{"compound": "tetragonal ordered Mg0.25Cd0.5Zn0.25Se", "space_group": "I-4", "method": "r2SCAN + spin-orbit coupling", "intrinsic carrier conc. (T = 900 K) [cm⁻³]": 9.5e+14}
{"compound": "orthorhombic RbBi(SCN)4", "space_group": "P2_12_12", "method": "DFT-r2SCAN", "remark": "signs depend on the cell's orientation", "bare electronic contribution to r63 [pm/V]": -1.49, "bare electronic contribution to r52 [pm/V]": -1.62, "bare electronic contribution to r41 [pm/V]": -1.14}
{"compound": "orthorhombic ScIn2S4", "space_group": "Imma", "method": "DFT-r2SCAN", "mean force-constant self-term for Sc [N/m]": 110, "mean force-constant self-term for In [N/m]": 104, "mean force-constant self-term for S [N/m]": 93}
{"compound": "cubic Cs3P6N11", "space_group": "P4_132", "method": "DFT-r2SCAN", "max. phonon frequency [cm⁻¹]": 1240, "centroid of the phonon DOS [cm⁻¹]": 544, "Debye characteristic temperature from the first moment of the phonon spectrum [K]": 1043, "widest gap in the phonon density of states [cm⁻¹]": 55, "vibrational energy at 0 K [meV per atom]": 101.2, "specific heat at constant volume at 298 K [kJ/(kg K)]": 0.403}
{"compound": "rhombohedral CaYAsSe", "space_group": "R3m", "method": "r2SCAN+rVV10", "remark": "without LO-TO splitting", "ω_max(Γ) [cm⁻¹]": 236}
{"compound": "orthorhombic SnS (tin monosulfide)", "space_group": "P2_12_12_1", "system": "at 300 kelvin", "method": "r2SCAN+rVV10", "50% quantile of the κ_L-weighted phonon frequency distribution [cm⁻¹]": 26, "90% quantile of the κ_L-weighted phonon frequency distribution [cm⁻¹]": 91}
{"compound": "PbFCl-type samarium oxychloride", "system": "at 300 kelvin", "method": "DFT-r2SCAN", "κ-weighted median phonon group velocity for transport along the least conductive direction [km/s]": 1.5, "median lifetime of phonons carrying heat along the worst-conducting direction [ps]": 9.5}
{"compound": "cubic Hf2Co", "space_group": "Fd-3m", "method": "DFT-r2SCAN", "volumetric elastic modulus [GPa]": 141}
{"compound": "Ga4Sb3As", "space_group": "I-42m", "system": "electrons", "method": "r2SCAN + spin-orbit coupling", "remark": "The undoped crystal's own electrons and holes change the coefficient by 10 μV/K or more up to 10¹⁸ per cm³ at 600 K and up to 10¹⁹ at 900 K, and the second set's often at heavier doping and lower temperature too. Those values hang on the gap, and on giving electrons and holes the same relaxation time. r2SCAN usually makes a gap too narrow. HSE06 gives these bands a gap of 0.73 eV", "thermoelectric power at 300 K and a carrier density of 1e+18 cm⁻³ [uV/K]": -232, "thermoelectric power at 300 K and a carrier density of 1e+19 cm⁻³ [uV/K]": -126, "thermoelectric power at 300 K and a carrier density of 1e+20 cm⁻³ [uV/K]": -52}
{"compound": "orthorhombic Ca3Ni2Ga2", "space_group": "Pbcm", "method": "DFT-r2SCAN", "nearest-neighbour bond length d(Ni–Ga) [angstrom]": 2.45, "nearest-neighbour bond length d(Ca–Ni) [angstrom]": 2.85, "nearest-neighbour bond length d(Ca–Ga) [angstrom]": 2.92}
{"compound": "orthorhombic Ba3AlSb3", "space_group": "Cmce", "system": "at 600 kelvin", "method": "r2SCAN+rVV10", "third- to second-order force ratio F_3/F_2 in percent at classical thermal displacements": 30, "100 × τ_4ph⁻¹/τ_total⁻¹ for heat-carrying modes": 11, "coherence contribution to lattice thermal conductivity in percent": 25}
{"compound": "BaAgSb", "space_group": "P63/mmc", "method": "r2SCAN and r2SCAN+rVV10", "static k value": 19.7}